Q: What does PBEsol on HSE06 geometries give for Ta in an interstitial position (Taᵢ) in zinc-blende gallium arsenide [F4̄3m, #216] (charge +1, spin 1, about C3v symmetry, nucleus: As with 4 Ga at 2.47 to 2.55 Å and 1 Ta at 2.83 Å, 2.83 Å from the atom with the most spin, mean of 3 alike) (remark: the isotropic part lacks core polarization; in a test radical the isotropic part was over 25% off the all-electron value)?
A: The Fermi contact hyperfine constant of ⁷⁵As is -2.86 MHz and the axial hyperfine interaction parameter b for ⁷⁵As (where A∥ = a + 2b) is 15.8 MHz.